Computed values

| compound | symmetry | case | method | remark | density of states within about 0.2 eV of the Fermi level [states/eV per atom] |
|---|---|---|---|---|---|
| orthorhombic GeSiW (001) surface | Cmcm | 4.6 Å thick film | DFT-r2SCAN | - | 0.843 |
| orthorhombic AuCuSn2 (001) surface | Pnnm | 8.7 Å thick film | SCAN | - | 0.344 |
| CuSnO2 | P4mm | sheet, 4 layers | PBE+D3 | doubtful | 0.397 |
| tetragonal P2Pd2Sr | I4/mmm | - | DFT-PBEsol | - | 0.371 |